First-principles data

PBEsol gives the band of the O-H stretch of OH bonded to Ru and Si (one mode per cell) at the reacting site before the step O-Ru(C5H5)* + H2O → O-Ru(OH)* + CpH (earlier: RuCp2 binds at O-H and loses Cp as CpH) on α-cristobalite SiO2(101) with 4.9 single silanols per nm² (1.6 nm² cell) (remark: not checked against measurements; rough, from few k-points) an infrared intensity (per cell, summed over both in-plane directions) of 73 km/mol.

PBEsol gives the band of the rock of GeH3 bonded to Ge (2 modes per cell) at the reacting site after the step Ge2H6(g) → Ge2H5* + H* (at the two atoms of one dimer (bare Si and bare Ge)) on otherwise H-covered Si(001)-2×1 (2.4 nm² cell) (remark: not checked against measurements; the product may have lower forms) an infrared intensity (per cell, field normal to the surface) of 6.6 km/mol.

r2SCAN+rVV10 gives the band of the O-H stretch of hydrogen-bonded OH bonded to Si (4 modes per cell) at the reacting site before the step O-H* + Hf(NMe2)4 → O-Hf(NMe2)3* + HNMe2 on β-Si₃N₄(0001) with OH and NH coverages of 6.0 and 6.0 nm⁻² (supercell cross-section 1.5 nm²) (remark: not checked against measurements) an infrared intensity (per cell, field normal to the surface) of 17 km/mol.

r2SCAN+rVV10 gives the band of the wag of SiH2 bonded to N and O (mixed with the scissor of SiH2 bonded to N and O; one mode per cell) at the reacting site before the step O-SiH2(NEt2)* + H2O → O-SiH2(OH)* + HNEt2 (earlier: SiH2(NEt2)2 binds at O-H and loses NEt2 as HNEt2) on amorphous InGaZnO₄ with a surface OH density of 6.9 nm⁻² (supercell cross-section 1.2 nm²) (remark: not checked against measurements; one small patch, and a learned potential made the glass) an infrared intensity (per cell, field normal to the surface) of 0.0 km/mol.